Simulation summary

non-crystalline In–Ga–Zn oxide with [In]:[Ga]:[Zn] = 10:1:1, O atom (bonded to 3 In; 2.73 Å from the defect) at interstitial H (charge -1; as H on metal; nearest metals In at 1.9 Å, In at 2.0 Å, Ga at 2.8 Å, Ga at 3.0 Å and In at 3.1 Å); r2SCAN meta-GGA (remark: such values missed their lab check; a learned potential made the glass; usually not the lowest form at this charge); quadrupole coupling C_Q of ¹⁷O 4.87 MHz; field-gradient asymmetry η 0.24
dissociative electron ionisation of an isolated SiH3(SH) molecule into SiH3⁺, neutral SH and 2 outgoing electrons; PBE0-D3(BJ)//ωB97X-D3(BJ) (remark: not checked against measurements); thermochemical threshold energy at 0 K 11.87 eV
CoAl [Pm-3m]; r²SCAN on rescaled PBEsol geometries (remark: not checked against measurements); bulk ballistic conductance per area at 300 K (along [110]) 0.379 ×10¹⁵ S/m²
Cl-covered Si(001)-2×1, strained by −3.0% in its plane, reaction H(g) + Cl* → HCl(g) (abstraction by a radical) at a surface Si atom, 2.22 nm² cell; RPBE//r²SCAN+rVV10 (remark: not checked against measurements); adsorption energy before reaction (negative if bound) 0.04 eV; reaction energy (from the separated reactants to the separated products) -0.78 eV; reaction energy (from the separated reactants to the adsorbed products, before desorption) -0.72 eV; desorption energy of the gaseous product -0.07 eV
gas-phase reaction Si2H6 → SiH3SiH + H2; RPBE//PBE0-D3(BJ) (remark: the same calculation in ωB97M-V missed its lab check on main-group barriers; the saddle lies below the separated products); activation enthalpy at 298 K (one step) 188.8 kJ/mol
hydroxylated monoclinic HfO2(-111) surface (2.3 terminal OH/nm², 2.3 bridging OH/nm²), Hf atom (in Cl2Hf; bonded to 2 Cl, and to 2 O of the surface) of the adsorbed product of the step O-H* + O-HfCl3* → (O)2HfCl2* + HCl (earlier: HfCl4 binds at O-H and loses Cl as HCl), adsorbate coverage of 0.76 per nm²; HSE06 ΔSCF on r²SCAN+rVV10 geometries (remark: its lab check passed, but had no case like this; its calibration, in a metal, may not carry over; the product may have lower forms; less sure for a transition metal in a compound); core-level Hf 4f7/2 binding energy (from the vacuum level of the adsorbate-free surface, calibrated to one measured line) 21.75 eV
Cl/Ge(110), reaction SiCl2(g) + Cl* → SiCl3* (insertion in a surface bond) at a surface Ge atom, 1.36 nm² surface cell; transition-state theory on ωB97M-V//r²SCAN+rVV10 with a CCSD(T) cluster correction (remark: not checked against measurements; includes the strain of a crowded layer); log10 of the rate of crossing the barrier in s⁻¹ (from the gas at 1 Torr, per free site, 300 °C) -2.5; log10 of the rate of crossing the barrier in s⁻¹ (from the gas at 1 Torr, per free site, 400 °C) -1.9; log10 of the rate of crossing the barrier in s⁻¹ (from the gas at 1 Torr, per free site, 500 °C) -1.5; log10 of the rate constant of crossing the barrier in s⁻¹ (from the adsorbed state, 300 °C) 5.0; log10 of the rate constant of crossing the barrier in s⁻¹ (from the adsorbed state, 400 °C) 6.0; log10 of the rate constant of crossing the barrier in s⁻¹ (from the adsorbed state, 500 °C) 6.7
clean (110) surface of RuAl, Cl atom (in Cl2MoO2; bonded to Mo) of reacted MoO2Cl2 (split into Cl2MoO (on Al and Ru) and O (on Al and Ru)), adsorbate coverage of 1.00 per nm²; RPBE ΔSCF on r²SCAN+rVV10 geometries (remark: not checked against measurements; other products may be lower); core-level Cl 2p3/2 binding-energy shift (relative to Cl bonded to Mo in gaseous MoO2Cl2, after adding the adsorbate-free surface's work function) -3.63 eV
quartz (SiO2) [P3_221], vacancy–sulfur defect pair (V_O–S_O), net magnetization 1 μB (q = -1), 0 μB (q = -2), metastable geometry for q = -1; r2SCAN meta-GGA (remark: the same atoms are lower as another defect; it has rearranged away from the named sites; one vibration describes it poorly; from an extrapolated curve; such values missed their lab check); Huang Rhys factor (charge -2, from the geometry of charge -1) 70
O_i near the a-HfO2/a-In3GaZn2O8 interface, at a depth of 2.8 Å in amorphous HfO2 from interface 1, bonded to 3 Hf + 1 O for q = +2 and to 3 Hf for q = -2; HSE06 hybrid DFT (remark: one site in one model; includes a wider rearrangement of the stack; the defect moves or rebonds away from this site; this method missed its lab check); effective correlation energy U (charge -1) -0.47 eV
amorphous In2O3, O atom (bonded to 4 In; 3.23 Å from the defect) at interstitial H (charge -1; as a hydroxyl; nearest metals In at 2.6 Å, In at 2.7 Å, In at 2.8 Å, In at 2.9 Å and In at 3.0 Å); r2SCAN meta-GGA (remark: such values missed their lab check; a learned potential made the glass; metals trap two of the electrons, and in HSE06 such forms are almost never as stable as charge +1; includes a lasting rearrangement of the glass); quadrupole coupling C_Q of ¹⁷O 3.53 MHz; field-gradient asymmetry η 0.58
gas-phase dissociation AlH2(iBu) → AlH(iBu) + H; r²SCAN-D4//ωB97X-D3(BJ) (remark: not checked against measurements); bond dissociation energy at 0 K 3.40 eV
[Ni(C3H4N2)(H2O)5]²⁺ in aqueous solution, octahedral, triplet, ligand bound by 1 ring N, protonated at ring N; ligand, in any protonation state: pyrazole; ωB97M-V/SMD//B3LYP-D4 with 12 explicit outer waters; total intrinsic atomic orbital charge on the outer waters 0.52 e
amorphous Si3N4, surface groups: 4.3 NH2/nm² + 4.3 NH/nm², reaction [C2H3O2]* + Mo(NtBu)2(NMe2)2 → NMe2* + [C2H3O2]Mo(NtBu)2(NMe2) (Mo(NtBu)2(NMe2)2 = bis(tert-butylimido)bis(dimethylamido)molybdenum) at a full inhibitor layer of acetic acid (bound by AcOH + NH2* → C2H3O2* + NH3; 4.3 per nm²), 1.16 nm² supercell; ωB97M-V//r²SCAN+rVV10 (remark: not checked against measurements; an unconfirmed saddle; crowded by its periodic images; its edge-sharing tetrahedra may be unusually reactive; one patch of a glass that a learned potential made; other bonds change too; the slab has a lower form); activation barrier (from the adsorbed state) 2.23 eV
c-BN, arsenic at the nitrogen position, neutral defects, 1 × 10²⁰ cm⁻³, 300 K, RTA; HSE06 (partly with r²SCAN force constants) + T-matrix and Boltzmann transport (remark: the same calculation in r2SCAN missed its lab check); phonon frequency (below which 50% of the heat is carried) 9.0 THz; phonon mean free path (below which 50% of the heat is carried) 130 nm
amorphous Al2O3 with 7.2 OH per nm², reaction [C4H4N]* + MoCl5 → Cl* + [C4H4N]MoCl4 at a full inhibitor layer of pyrrole (bound by pyrrole + OH* → C4H4N* + H2O; 2.7 per nm²), 1.11 nm² cell; HSE06-D3(BJ)//r²SCAN+rVV10 (remark: not checked against measurements; from a constrained structure, not a true saddle; its electronic state is in doubt; one patch of a glass that a learned potential made; the slab has a lower form); transition-state energy (relative to the separated reactants) 0.43 eV; activation barrier (from the adsorbed state) 2.14 eV
transition state of the gas-phase ligand exchange Rh(acac)3 + BH3 → RhH(acac)2 + BH2OC(CH3)(CHC(CH3)(O)), singlet path, step 2 of 2; acac: acetylacetonate; ωB97X-D3(BJ); Rh-O distance (bond that the reaction breaks) 2.12 Å; Rh-O Mayer bond order (bond that the reaction breaks) 0.28; B-H distance (bond that the reaction breaks) 2.89 Å; B-H Mayer bond order (bond that the reaction breaks) 0.00; Rh-H distance (bond that the reaction forms) 1.52 Å; Rh-H Mayer bond order (bond that the reaction forms) 0.95
amorphous In-Ga-Zn oxide (In:Ga:Zn = 1:4:1), O atom (bonded to 2 In and 1 Ga at 1.83 to 2.13 Å), defect-free, quenched sample 2; r²SCAN with semicore states (remark: such values missed their lab check; a learned potential made the glass; the sign means little, as η is near 1); quadrupole coupling C_Q of ¹⁷O -4.19 MHz
vacuum-separated ZrO2 (010) slab containing 6 cation planes and constructed from the non-centrosymmetric orthorhombic structure (space group Pca2_1), bulk spontaneous polarization along [001], 1×2 surface supercell, clean faces; r²SCAN+rVV10 (remark: not checked against measurements); surface stress along the cell's 5.08 Å edge (positive if tensile) -2.11 N/m; surface stress perpendicular to the cell's 5.08 Å edge (positive if tensile) 2.92 N/m; magnitude of the shear surface stress along the cell's 5.08 Å edge 0.21 N/m
gas-phase ion-pair formation e⁻ + Ti(CF3)(OMe)3 → Ti(OMe)3⁺ + CF3⁻ + e⁻; PBE0-D3(BJ)//ωB97X-D3(BJ) (remark: not checked against measurements); thermochemical threshold energy at 0 K 7.60 eV
CH3N(C)CH3 on the (111) surface of copper; RPBE//rev-vdW-DF2 (remark: the same calculation in rev-vdW-DF2 missed its lab check); formation energy (against CH4(g), NH3(g) and H2(g)) 4.88 eV
Si0.5Ge0.5(100)-(2×1):Cl surface (one Cl on each dimer atom) with 1.6 O per nm² then adsorbed, reaction H2O(g) → O(surface) + H2(g), 1.23 nm² surface cell; RPBE//r²SCAN+rVV10 (remark: r2SCAN+rVV10 missed its lab check on metals; a rebuilt layer, which a real surface needn't reach; one random arrangement of the alloy); mean reaction energy (from zero up to this coverage) -0.63 eV
non-crystalline In–Ga–Zn oxide with [In]:[Ga]:[Zn] = 4:1:1, In atom (bonded to 5 O; to 6 O without the defect; 2.28 Å from the defect) at an O vacancy holding one H (charge +1; as H on metal; the missing O was bonded to 1 In and 2 Ga; nearest metals Ga at 1.8 Å, In at 2.3 Å, Ga at 2.7 Å, In at 3.6 Å and In at 3.6 Å); r2SCAN meta-GGA (remark: not checked against measurements; a learned potential made the glass; without the cell's charged background, about 0.2 eV higher per unit of positive charge; with the core hole its sign may differ); initial-state In 1s binding-energy shift (relative to its element's mean in the defect-free film) 0.50 eV; initial-state In 1s binding-energy shift (relative to the same atom without the defect) 0.32 eV
rock-salt MgO; r2SCAN meta-GGA; on-site force constant of Mg (in any direction) 12.3 eV/Å²
NbAs [I4_1md], freestanding 1.77-nm-thick (001)-oriented thin film, 12 atomic layers thick, inequivalent surfaces, Nb termination on top, in-plane current along the less conductive <100> direction at 300 K; r2SCAN meta-GGA (remark: not checked against measurements; magnetic here, unlike the bulk, perhaps spuriously); ballistic conductance per width 5.12 G₀/nm; ballistic conductance per cross-sectional area 0.224 ×10¹⁵ S/m²; ratio to the bulk's ballistic conductance per area 4.45; ratio to the bulk's conductivity (at the same constant relaxation time) 3.51; share of the ballistic conductance in the majority spin channel 50 %
low-density a-InGaZnO4 model with ρ = 4.75 g·cm⁻³, Zn atom (bonded to 3 O at 1.82 to 2.02 Å), non-defective cell, melt-quench realization 8; HSE06 on r²SCAN geometries (remark: such values missed their lab check; a learned potential made the glass); quadrupole coupling C_Q of ⁶⁷Zn 55.1 MHz
F adatom on a freestanding SnO monolayer; HSE06 hybrid DFT (remark: not checked against measurements); binding energy of the free neutral atom to the sheet (positive if bound) 2.86 eV
the gas-phase dissociative electron attachment e⁻ + Nb(OMe)2 → Nb(OMe)⁻ + OCH3; r²SCAN-D4//ωB97X-D3(BJ) (remark: not checked against measurements); thermochemical threshold energy at 0 K 4.48 eV
Si4O5N2 on Si(001), Si dangling bond (backed by three Si, a centre of the Pb family) near the interface, 0.9 Å into the Si from interface 1, total charge +1, reaction: among the atoms of Si-H + H in a bond of the channel, a step that breaks Si-H and Si-H and forms Si-Si and H-H; HSE06 hybrid DFT (remark: one path at one site in one model; the H2 is bound to the site; the end differs between HSE06 and r2SCAN; this method missed its lab check); energy of the final state relative to the neutral dangling bond alone, H2 in the gas and a hole at the valence edge of Si 0.23 eV
H2O adsorbed at the bare (110) facet of IrO2, non-dissociative adsorption, θ = 0.83 nm⁻²; r²SCAN+rVV10 (remark: this method missed its lab check; the thin slab distorts); adsorption energy (negative if bound) -1.93 eV
organosilicate glass (SiCOH) with two methyl groups to three Si (modelled as Si27C18O45H54), reaction Si-O + CH3OH → Si-OCH3 + H-O of one molecule with one Si-O bond, mean over 3 typical bonds; r²SCAN+rVV10 (remark: barely checked against measurements; the glass is a bond-switching model; probably about 0.2 eV too low, to judge by coupled cluster on molecules); transition-state energy (relative to the free gas and the empty glass) 1.29 eV; activation barrier (from the molecule's lowest state beside the bond) 1.79 eV
reaction Al(N(CH3)2)Cl2* → Al(N(CH3)2)Cl* + Cl* on Al-terminated θ-CuAl2(001); rev-vdW-DF2 (remark: this method puts whole depositions too far uphill); reaction energy (each species adsorbed separately) 0.02 eV